r2SCAN meta-GGA gives W (space group Im-3m) (under negative hydrostatic pressure) (remark: not checked against measurements; in r2SCAN an instability sets in before the peak) a theoretical isotropic tensile strength σth (first peak in true stress) of 54.1 GPa, a mean linear engineering strain at peak stress of 16 % and an ideal strength normalized by the triaxial modulus 3B of 0.056. HSE06 on r²SCAN geometries predicts that AlN (space group P6_3mc) (wurtzite phase, under negative hydrostatic pressure) (remark: not checked against measurements) has an ideal strength under isotropic triaxial tension (estimated at the strain of the r²SCAN stress peak) of 38.1 GPa.